Simulation summary

When Fe$_{4}$NiPt$_{5}$ (P4/mmm) is calculated with r²SCAN, the states at the Fermi level is 0.79 per eV per atom.
We ran r²SCAN on LaYRh$_{2}$B$_{2}$N$_{2}$ (P4mm) and found that its states at the Fermi level is 0.21 per eV per atom.
We ran r²SCAN+rVV10 on Ca$_{5}$YSe$_{6}$ (C2/m) and found that its states at the Fermi level is 0.21 per eV per atom.
We ran r²SCAN on La$_{2}$PdPt$_{4}$Ge$_{3}$ (P$\bar{4}$m2) and found that its states at the Fermi level is 0.57 per eV per atom.
We ran r²SCAN+rVV10 on Na2Ag2UTe4 (C2/m) and found that its states at the Fermi level is 0.26 per eV per atom.
We ran r²SCAN+rVV10 on HgSe (Pm-3n) and found that its states at the Fermi level is 0.006 per eV per atom.
We ran r²SCAN on CoPdAl2 (P4/mmm) and found that its states at the Fermi level is 0.26 per eV per atom.
When ZrSbSe (Immm) is calculated with r²SCAN, the states at the Fermi level is 0.17 per eV per atom.
When Ca$_{4}$Sn$_{5}$Ge$_{2}$ (P2/m) is calculated with r²SCAN, the states at the Fermi level is 0.36 per eV per atom.
We ran r²SCAN on ordered Hf$_{0.5}$Zr$_{0.5}$CuGa (P$\bar{6}$m2) and found that its states at the Fermi level is 0.23 per eV per atom.
We ran r²SCAN on SrCuGa (P$\bar{6}$2m) and found that its states at the Fermi level is 0.50 per eV per atom.
When Ti$_{2}$VSi$_{6}$ (C222) is calculated with r²SCAN, the states at the Fermi level is 0.31 per eV per atom.
When BaPt4Sn12 (Im-3) is calculated with r²SCAN, the states at the Fermi level is 0.44 per eV per atom.
When GdPdSb (P6$_{3}$mc) is calculated with r²SCAN, the states at the Fermi level is 0.095 per eV per atom.
We ran r²SCAN on TaIr (P21/m) and found that its states at the Fermi level is 0.57 per eV per atom.
When ScPt5Al2 (I4/mmm) is calculated with r²SCAN, the states at the Fermi level is 0.18 per eV per atom.
We ran r²SCAN on La$_{7}$Co$_{2}$Sn$_{3}$ (Cmmm) and found that its states at the Fermi level is 0.44 per eV per atom.
We ran r²SCAN on Ba2CuRhO6 (C2/m) and found that its states at the Fermi level is 0.33 per eV per atom.
When Sc3RuPt2Ga3 (P-62m) is calculated with r²SCAN, the states at the Fermi level is 0.54 per eV per atom.
When Ta$_{3}$RhPt$_{2}$ (P4/mmm) is calculated with r²SCAN, the states at the Fermi level is 0.63 per eV per atom.
When Y$_{4}$Ga$_{2}$Si$_{5}$ (P2/m) is calculated with r²SCAN, the states at the Fermi level is 0.25 per eV per atom.
When HfCoAl$_{2}$ (Cmcm) is calculated with r²SCAN, the states at the Fermi level is 0.45 per eV per atom.
When Ce2Sc2Si2C (I4/mmm) is calculated with r²SCAN, the states at the Fermi level is 0.36 per eV per atom.
We ran r²SCAN on ZrTiAs (I4/mmm) and found that its states at the Fermi level is 0.46 per eV per atom.
We ran r²SCAN on Sr$_{2}$Pd$_{3}$AuAs$_{4}$ (P$\bar{4}$m2) and found that its states at the Fermi level is 0.33 per eV per atom.
When Sc$_{3}$Re$_{2}$Si$_{4}$ (C2/c) is calculated with r²SCAN, the states at the Fermi level is 0.43 per eV per atom.
When Hf$_{2}$TaZn (P4/mmm) is calculated with r²SCAN, the states at the Fermi level is 0.94 per eV per atom.
We ran r²SCAN+rVV10 on BiNiTe (P3m1) and found that its states at the Fermi level is 0.38 per eV per atom.
When SrY$_{2}$AgAu$_{2}$In$_{3}$ (Amm2) is calculated with r²SCAN, the states at the Fermi level is 0.40 per eV per atom.
When LaPd$_{2}$SnSb (P4/nmm) is calculated with r²SCAN, the states at the Fermi level is 0.59 per eV per atom.
When Ca$_{3}$Zn$_{3}$Ga$_{2}$ (Cmcm) is calculated with r²SCAN, the states at the Fermi level is 0.51 per eV per atom.
We ran r²SCAN on Zr$_{5}$Co$_{2}$In$_{4}$ (Pbam) and found that its states at the Fermi level is 0.31 per eV per atom.